Simulation summary

a near-interface N dangling bond back-bonded to two Si for Si₄O₅N₂ on Si(001) (3.7 Å into the amorphous Si4O5N2 from interface 2, total charge 0, reaction: N-H + H′2 → N-H′ + HH′) was studied in HISS + transition-state theory with a kT/h prefactor (remark: one path at one site in one model; not checked against measurements), where its log10 of the forward rate constant (s⁻¹) from the ZPE-corrected barrier at 125 °C equals -31.9, its log10 of the forward rate constant (s⁻¹) from the ZPE-corrected barrier at 400 °C equals -13.4, its log10 k_−1 (k_−1 in s⁻¹, reverse step, ZPE-corrected) at 125 °C equals -29.6 and its log10 k_−1 (k_−1 in s⁻¹, reverse step, ZPE-corrected) at 400 °C equals -12.0.

an O vacancy near the interface of SiO2 on Si0.75Ge0.25(001) strained to Si (2.0 Å into the amorphous SiO2 from interface 1, total charge 0, reaction: Si-Si + H2 → Si-H + H-Si) was studied in r2SCAN+rVV10 + transition-state theory with a kT/h prefactor (remark: one path at one site in one model; may include a change elsewhere in the stack; the reactants have a lower arrangement; not checked against measurements), where its log10 of the forward rate constant (s⁻¹) from the ZPE-corrected barrier at 125 °C equals -9.7 and its log10 of the forward rate constant (s⁻¹) from the ZPE-corrected barrier at 400 °C equals -0.3.

an O vacancy near the interface of Al2O3 on GaN(0001) (0.8 Å into the amorphous Al2O3 from interface 1, the Ga face, (0001), of GaN against Al2O3, total charge +1, reaction: H in the O vacancy → the vacancy + H on a nearby anion) was studied in r2SCAN + transition-state theory with a kT/h prefactor (remark: one path at one site in one model; not checked against measurements), where its log10 of the forward rate constant (s⁻¹) from the ZPE-corrected barrier at 125 °C equals -17.8 and its log10 of the forward rate constant (s⁻¹) from the ZPE-corrected barrier at 400 °C equals -5.0.

Within RPBE + transition-state theory with a kT/h prefactor, regular Hf-O bonding site near the all-amorphous interface of HfO₂ on SiO₂ (2.1 Å into the amorphous HfO2 from interface 1, total charge 0, reaction: among the atoms of Hf-O + NH3, a step that breaks Hf-O, Hf-O, Hf-O, Hf-O, Hf-O, Hf-O, Hf-O and N-H and forms Hf-O, Hf-N, Hf-O and O-H) (remark: one path at one site in one model; a more direct path may be much lower; an end point may not be fully relaxed; more than one step, with one saddle converged; not checked against measurements) is found to have a log10 of the forward rate constant (s⁻¹) from the ZPE-corrected barrier at 125 °C of -18.9 and a log10 of the forward rate constant (s⁻¹) from the ZPE-corrected barrier at 400 °C of -5.7.

a Si-centred dangling bond with O₂Si back-bonds near the interface of SiO₂ grown on Si(110) (1.4 Å into the amorphous SiO2 from interface 1, total charge 0, reaction: Si• + NH3 → Si-NH2 + H) was studied in RPBE + transition-state theory with a kT/h prefactor (remark: one path at one site in one model; the released atom ends up bonded, not free; an end point may not be fully relaxed; more than one step, with one saddle converged; not checked against measurements), where its log10 of the forward rate constant (s⁻¹) from the ZPE-corrected barrier at 125 °C equals 11.0 and its log10 of the forward rate constant (s⁻¹) from the ZPE-corrected barrier at 400 °C equals 12.0.

Within HISS + transition-state theory with a kT/h prefactor, a C dangling-bond center (C occupying an outermost-layer Si site, three back bonds to C) near the interface in model 4 of SiO₂ on the (0001) and (000-1) faces of 4H-SiC (0.9 Å into the 4H-SiC from interface 1, the Si face, (0001), of 4H-SiC against SiO2, total charge +1, reaction: C-H + H on an anion → bare C + H2) (remark: one path at one site in one model; the reactants have a lower arrangement; the same calculation in HSE06 missed its lab check) is found to have a log10 of the forward rate constant (s⁻¹) from the ZPE-corrected barrier at 125 °C of -12.1 and a log10 of the forward rate constant (s⁻¹) from the ZPE-corrected barrier at 400 °C of -1.7.

regular Hf-O bonding site near the all-amorphous interface of HfO₂ on In₃GaZn₂O₈ (1.7 Å into the amorphous HfO2 from interface 2, total charge 0, reaction: Hf-O + H2 → Hf-H + H-O) was studied in RPBE + transition-state theory with a kT/h prefactor (remark: one path at one site in one model; not checked against measurements), where its log10 of the forward rate constant (s⁻¹) from the ZPE-corrected barrier at 125 °C equals 0.2, its log10 of the forward rate constant (s⁻¹) from the ZPE-corrected barrier at 400 °C equals 5.6, its log10 k_−1 (k_−1 in s⁻¹, reverse step, ZPE-corrected) at 125 °C equals 8.6 and its log10 k_−1 (k_−1 in s⁻¹, reverse step, ZPE-corrected) at 400 °C equals 10.6.

an As dangling bond backed by one As atom, one Ga atom and one In atom near the Al₂O₃ interface with the As-terminated (001) face of In₀.₅Ga₀.₅As (1.3 Å into the In0.5Ga0.5As from interface 1, the upper As-terminated (001) face of In0.5Ga0.5As against Al2O3, total charge +1, reaction: As-H + H on an anion → bare As + H2) was studied in r2SCAN + transition-state theory with a kT/h prefactor (remark: one path at one site in one model; the reactants have a lower arrangement; a lower spin state wasn't relaxed; not checked against measurements), where its log10 of the forward rate constant (s⁻¹) from the ZPE-corrected barrier at 125 °C equals 6.0 and its log10 of the forward rate constant (s⁻¹) from the ZPE-corrected barrier at 400 °C equals 9.0.